Simulation summary

Formula & Symmetry & System & Functional & Remark & Interstitial Ar–vacancy binding energy without zero-point correction (positive = attractive) [eV] & E$_{b}$ of interstitial Ar to the vacancy (with ZPE, E$_{b}$ > 0 for attraction) [eV] \\
\hline
TiSi2 & Fddd & Ar trapped at a vacancy of Si, Ar next to 5 Ti and 9 Si & r2SCAN & not checked against measurements; the small cell strains the interstitial, raising its energy & 4.59 & 4.59 \\